## single chromium adatom at the B-type step edge, with its triangular microfacet, on hafnium (0001)
transition-state theory on r2SCAN+rVV10 with PBEsol's prefactor results
remark: this method missed its lab check on barriers; the slab's magnetism may be an artefact; only a scale, as the barrier is under 3 kT
rate per path of hopping on the terrace (25 °C): 5.7e+11 s⁻¹
rate per path of hopping on the terrace (100 °C): 7.2e+11 s⁻¹
rate per path of hopping on the terrace (250 °C): 9.4e+11 s⁻¹
rate per path of hopping on the terrace (400 °C): 1.1e+12 s⁻¹

## a single Ni adatom at a close-packed step of Ag(100)
transition-state theory on r2SCAN+rVV10 results
remark: this method missed its lab check on barriers; the adatom is metastable, as it's lower once it enters or rearranges the surface; functionals disagree on its spin
rate per path of hopping on the terrace (25 °C): 7.4 s⁻¹
rate per path of hopping on the terrace (100 °C): 1700 s⁻¹
rate per path of hopping on the terrace (250 °C): 830000 s⁻¹
rate per path of hopping on the terrace (400 °C): 2.6e+07 s⁻¹